Compound  Space group  Case  Theory  Remark  Minimum Xe ion energy to give the threshold recoil (for any lasting damage) [eV]  Minimum electron energy to give the threshold recoil (for any lasting damage) [keV]
Si  Fd-3m  recoiling Si atom, bonded to 4 Si, 144-atom cell at 0 K, kicked along [1 0.31 -0.38], 56° from pointing at a bonded neighbour, on a line that passes 0.2 Å from the Si atom 4.5 Å ahead  r²SCAN molecular dynamics  not checked against measurements; may be too low, as the damage wasn't relaxed; from the kinematics of one head-on collision with a free atom  28.2  179
N4 Si3  -  Si PKA, β-Si3N4 structure, bonded to 4 N, 182-atom cell at 0 K, kicked along [-0.11 -0.13 0.24 1], 23° from pointing at a bonded neighbour, on a line that passes 0.7 Å from the N atom 1.6 Å ahead  r²SCAN molecular dynamics  not checked against measurements; from the kinematics of one head-on collision with a free atom  92.7  471